Computed values

Task: estimate the SevenNet-l3i5 (machine-learned potential) result for Li2ZnGeTe4 (I-42m).
Answer: arithmetic mean of the Voigt and Reuss shear moduli 10.85 GPa, Young's modulus (Voigt–Reuss–Hill average) 28.74 GPa, elastic tensor component C11 40.33 GPa, elastic tensor component C12 26.03 GPa, elastic tensor component C13 20.59 GPa and elastic tensor component C33 32.95 GPa

Q: What does rev-vdW-DF2 give for MgSc2Te4 (R-3m)?
A: The arithmetic mean of the Voigt and Reuss shear moduli is 21.43 GPa, the Young's modulus (Voigt–Reuss–Hill average) is 52.91 GPa, the elastic tensor component C11 is 77.57 GPa, the elastic tensor component C12 is 19.21 GPa and the elastic tensor component C13 is 15.37 GPa.

Task: estimate the r2SCAN result for RbPbBi (P63mc) (on the lattice of RbSnBi).
Answer: arithmetic mean of the Voigt and Reuss shear moduli 11.52 GPa, Young's modulus (Voigt–Reuss–Hill average) 29.53 GPa, elastic tensor component C11 40.37 GPa, elastic tensor component C12 18.79 GPa and elastic tensor component C13 14.29 GPa

Task: estimate the PET-OMat-S (machine-learned potential) result for Co5Pt4 (I4/mmm).
Answer: arithmetic mean of the Voigt and Reuss shear moduli 93.22 GPa, Young's modulus (Voigt–Reuss–Hill average) 231.8 GPa, elastic tensor component C11 293.2 GPa, elastic tensor component C12 58.19 GPa, elastic tensor component C13 106.8 GPa and elastic tensor component C33 225.0 GPa

Task: estimate the PBEsol result for K2Li2HfS4 (C2/m).
Answer: arithmetic mean of the Voigt and Reuss shear moduli 25.19 GPa, Young's modulus (Voigt–Reuss–Hill average) 62.49 GPa, ν (Hill average) 0.240, aggregate compressional wave velocity VP 4.559 km/s and transverse sound velocity vt of the polycrystalline aggregate 2.666 km/s

Q: What does PBEsol give for K2MnSe2 (Ibam) (remark: not the ground state)?
A: The arithmetic mean of the Voigt and Reuss shear moduli is 9.73 GPa, the Young's modulus (Voigt–Reuss–Hill average) is 25.63 GPa, the largest local spin magnetic moment μ_spin is 4.219 μB, the ν (Hill average) is 0.317, the aggregate compressional wave velocity VP is 3.329 km/s and the transverse sound velocity vt of the polycrystalline aggregate is 1.723 km/s.

Q: What does SevenNet-0+D3(BJ) (machine-learned potential) give for La3AgO6 (P2/m)?
A: The arithmetic mean of the Voigt and Reuss shear moduli is 39.45 GPa, the Young's modulus (Voigt–Reuss–Hill average) is 104.3 GPa, the ν (Hill average) is 0.322, the aggregate compressional wave velocity VP is 4.735 km/s, the transverse sound velocity vt of the polycrystalline aggregate is 2.428 km/s and the Debye temperature from elastic wave velocities is 325.4 K.

Q: What does SevenNet-l3i5 (machine-learned potential) give for CaOsPtSi2 (I-4m2)?
A: The arithmetic mean of the Voigt and Reuss shear moduli is 45.70 GPa, the Young's modulus (Voigt–Reuss–Hill average) is 123.1 GPa, the elastic tensor component C11 is 203.3 GPa, the elastic tensor component C12 is 94.28 GPa, the elastic tensor component C13 is 105.3 GPa and the elastic tensor component C33 is 186.0 GPa.

Task: estimate the PET-OMat-S (machine-learned potential) result for TiRuCoAl (Pmmm).
Answer: arithmetic mean of the Voigt and Reuss shear moduli 105.1 GPa, Young's modulus (Voigt–Reuss–Hill average) 266.4 GPa, ν (Hill average) 0.267, aggregate compressional wave velocity VP 6.699 km/s, transverse sound velocity vt of the polycrystalline aggregate 3.777 km/s and Debye temperature from elastic wave velocities 528.9 K

Q: What does MACE-MPA-0 (machine-learned potential) give for ZnAl2SnO6 (R3)?
A: The arithmetic mean of the Voigt and Reuss shear moduli is 85.13 GPa, the Young's modulus (Voigt–Reuss–Hill average) is 221.2 GPa, the elastic tensor component C11 is 341.0 GPa, the elastic tensor component C12 is 151.6 GPa, the elastic tensor component C13 is 95.40 GPa and the elastic tensor component C33 is 298.0 GPa.

Task: estimate the PBEsol result for Hg2ZnSe2Te (I-4m2).
Answer: arithmetic mean of the Voigt and Reuss shear moduli 16.29 GPa, Young's modulus (Voigt–Reuss–Hill average) 44.21 GPa, elastic tensor component C11 79.13 GPa, elastic tensor component C12 30.81 GPa, elastic tensor component C13 44.75 GPa and elastic tensor component C33 64.65 GPa

Q: What does PET-OMat-S (machine-learned potential) give for CsH (Fm-3m) (using the RbH cell parameters)?
A: The arithmetic mean of the Voigt and Reuss shear moduli is 8.53 GPa, the Young's modulus (Voigt–Reuss–Hill average) is 22.07 GPa, the elastic tensor component C11 is 43.69 GPa, the elastic tensor component C12 is 4.84 GPa, the elastic tensor component C44 is 4.55 GPa and the ν (Hill average) is 0.293.